Simulation summary

Calculations on ScNi3CuB (space group P6/mmm) with r2SCAN yield a C_abs/V of a small sphere in water (400–700 nm) of 19 μm²/μm³ and a C_abs/V of a small sphere in water (700–1350 nm) of 4.1 μm²/μm³.
Calculations on NdRhIn (space group P-62m) with r2SCAN yield a C_abs/V of a small sphere in water (400–700 nm) of 15 μm²/μm³ and a C_abs/V of a small sphere in water (700–1350 nm) of 6.6 μm²/μm³.
Calculations on Sc4NiPt5 (space group C2/m) with r2SCAN yield a C_abs/V of a small sphere in water (400–700 nm) of 15 μm²/μm³ and a C_abs/V of a small sphere in water (700–1350 nm) of 5.5 μm²/μm³.
Calculations on A15 Nb3Ir with r2SCAN yield a C_abs/V of a small sphere in water (400–700 nm) of 9.2 μm²/μm³ and a C_abs/V of a small sphere in water (700–1350 nm) of 2.9 μm²/μm³.